First-principles data

crystal  space group  case  theory  remark  result
Pd1 Tl2  No. 140  at the r2SCAN equilibrium geometry  hybrid DFT (HSE06)  -  product ρλ of resistivity and mean free path (constant mean free path, along a) 13.7 ×10⁻¹⁶ Ω m²; product ρλ of resistivity and mean free path (constant mean free path, along c) 17.5 ×10⁻¹⁶ Ω m²; product ρλ of resistivity and mean free path (constant mean free path, from the conductivity's mean over directions) 14.8 ×10⁻¹⁶ Ω m²
Si dangling bond (backed by two O and one Ge) near the interface of SiO2 on Ge(001)  -  1.1 Å into the amorphous SiO2 from interface 2, total charge +1, reaction: Si-H + H on an anion → bare Si + H2  DFT (r2SCAN)  one path at one site in one model; the bonds that change differ from those named; the reactants have a lower arrangement; the same calculation in HSE06 missed its lab check  energy of the initial state relative to the neutral dangling bond alone, H2 in the gas and a hole at the valence edge of Ge -0.34 eV
Al1 Co1  No. 221  O hopping between interstitial positions  PBEsol + harmonic transition-state theory on rescaled r2SCAN geometries and vibrations  not checked against measurements; run without spin, though r2SCAN would give the crystal moments; the barrier differs much at the rougher settings that chose the path; most of the impurity would be trapped at vacancies, so a measured diffusivity would be lower  log10 of the diffusivity in m²/s (100 °C) -12.5; log10 of the diffusivity in m²/s (400 °C) -10.2; log10 of the diffusivity in m²/s (800 °C) -9.1; activation energy of diffusion (Arrhenius slope at 400 °C) 0.39 eV; log10 of the diffusion prefactor D0 in m²/s (400 °C) -7.3
C on S's site beside C on S's site in the same plane in free-standing monolayer 2H-MoS2  -  -  hybrid DFT (HSE06)  such values missed their lab check  transition level above valence band (-1/-2) 2.57 eV; transition level below conduction band (-1/-2) -0.34 eV; transition level relative to the vacuum level (-1/-2) -3.81 eV
clean Cu(111) surface  -  reaction Si(nPr)(OMe)3 → C6H15O3Si* + H* (by C-H scission; Si(nPr)(OMe)3 = trimethoxy(propyl)silane), simulation cell cross-section 1.48 nm²  RPBE//r2SCAN+rVV10  not checked against measurements  reaction energy (from the separated reactants to the adsorbed products, with the surface annealed) 1.90 eV
a shorted capacitor of wurtzite GaN (0001) between Pd(111) electrodes  -  8 cation planes thick, fcc Pd strained to fit the film, abrupt single-domain model  LDA on r2SCAN+rVV10 geometries  the same calculation in r2SCAN+rVV10 missed its lab check; includes any change in the interface's bonding  change in the electron barrier on polarization switching (pointing away from the electrode minus toward it) 0.23 eV
3C-SiC  F-43m  Mo on Si's site, in its lowest form at each charge  DD-r2SCAN  not checked against measurements  lowest principal value of the elastic dipole (positive if it expands the crystal) (charge +1, Fermi level at the valence band top) 7.8 eV; middle principal value of the elastic dipole (positive if it expands the crystal) (charge +1, Fermi level at the valence band top) 7.8 eV; highest principal value of the elastic dipole (positive if it expands the crystal) (charge +1, Fermi level at the valence band top) 10.9 eV
isolated neutral Se–Sb atom pair  -  lowest of the calculated electronic states  scalar-relativistic r2SCAN  -  highest occupied orbital energy (0.3 Å apart) -3.18 eV; highest occupied orbital energy (0.35 Å apart) -2.09 eV; highest occupied orbital energy (0.4 Å apart) -1.44 eV; highest occupied orbital energy (0.45 Å apart) -3.12 eV; highest occupied orbital energy (0.5 Å apart) -3.13 eV; highest occupied orbital energy (0.6 Å apart) -2.83 eV
clean Ir(111) surface  -  surface Ir atom (bonded to 9 Ir, and to Cl of the adsorbate; 0.1 Å above the adsorbate-free surface's top heavy atom; one of 2 alike) beside intact adsorbed MoOCl4, 0.98 nm⁻² coverage  r2SCAN ΔSCF on r2SCAN+rVV10 geometries  its lab check passed, but had no case like this; partly dissociated, with a bond stretched by over 18%; at best metastable, as a reacted form is lower  core-level Ir 4f7/2 binding energy (from the Fermi level, calibrated to one measured line) 60.61 eV; core-level Ir 4f7/2 binding-energy shift (relative to the substrate's own line) -0.19 eV; initial-state part of the Ir 4f7/2 shift (relative to the substrate's own line) -0.25 eV; final-state (screening) part of the Ir 4f7/2 shift (relative to the substrate's own line) 0.06 eV
Si-on-C substitutional center near the interface of SiO2 with the polar basal planes of 4H-SiC  -  depth 3.0 Å in 4H-SiC from interface 2, C-face (000-1) 4H-SiC/SiO2, 4-fold Si-coordinated site  hybrid DFT (HSE06)  one site in one model  net spin moment (charge state +1) 1 μB; length of the Si atom's shortest bond, to C (charge state +1) 1.837 Å; intrinsic atomic orbital (IAO) charge of the Si atom (charge state +1) 0.90 e; largest Hirshfeld spin of one atom, on Si (charge state +1) 0.22 μB
clean Rh(111) surface  -  C atom (in CH3In; bonded to 3 H and In) of reacted InMe3 (split into CH3In (on Rh) and 2 × CH3 (on Rh)), 1.01 nm⁻² coverage  r2SCAN on r2SCAN+rVV10 geometries  other products may be lower; a charge-transfer final state, so the main line may lie higher  Bader charge of C (with the core hole, counting its charge) -1.19 e; adsorbate's gain of Bader electrons with the core hole (which overstates the charge transfer) 0.87
SiO2 (amorphous, 4.1 surface OH per nm²)  -  C atom (bonded to 3 H and C; one of 2 alike) of intact adsorbed AlMe2(OiPr), 0.69 nm⁻² coverage  r2SCAN on r2SCAN+rVV10 geometries  one small patch, and a learned potential made the glass; the surface is metastable, as it has a lower form; at best metastable, as a reacted form is lower  Bader charge of C (ground state) 0.02 e; Bader charge of C (with the core hole, counting its charge) -1.09 e; adsorbate's gain of Bader electrons with the core hole (which overstates the charge transfer) 0.07; range of the initial-state C 1s shifts over the like atoms (highest less lowest) 0.07 eV
wurtzite ZnO  P63mc  interstitial Co, in the lowest form on its migration path  DFT (PBEsol)  a rival form or path lies close; not checked against measurements  relaxation volume (charge +2, Fermi level at the valence band top) 13.7 Å³; relaxation volume (charge +2, Fermi level at the conduction band bottom) 16.9 Å³
amorphous In-Ga-Zn oxide (In:Ga:Zn = 2:3:1)  -  In atom (bonded to 6 O at 2.08 to 2.29 Å), defect-free, quenched sample 1  DFT (r2SCAN)  such values missed their lab check, which had only other elements; a learned potential made the glass  quadrupole coupling C_Q of ¹¹⁵In -237 MHz; field-gradient asymmetry η 0.76
vacant O site in amorphous In–Ga–Zn oxide (In:Ga:Zn = 5:1:3)  -  168-atom supercell, sample 4  DFT (r2SCAN)  a learned potential made the glass; not checked against measurements; the RPA puts such levels lower in energy; corrected for the glass's own relaxation  transition level below conduction band (+2/0, between each charge's most stable site) -0.71 eV
HF2⁻-mediated Si–Ge bond scission in the SiGe model cluster SiH(GeH3)2-GeH3 in water  -  3 additional explicit H₂O, etchant at 1 mol L⁻¹, associative reaction path  ωB97M-V/SMD//B3LYP-D4  this method missed its lab check; no saddle was found, so a constrained structure stands in for it  Gibbs energy of the second transition state relative to the separated reactants (Si-Ge breaks, 25 °C) 88.7 kJ/mol